crystal  case  functional  remark  mean O 1s ΔBE (initial state, same atoms, defective minus defect-free) [eV]
glassy InGaZnO₄  12 O atoms (those within 4 Å of the defect) at an O vacancy (charge 0; the missing O was bonded to 3 In and 1 Ga; nearest metals In at 1.8 Å, In at 2.0 Å, In at 2.2 Å, Ga at 2.4 Å and Ga at 3.3 Å)  r2SCAN  not checked against measurements; a learned potential made the glass  0.09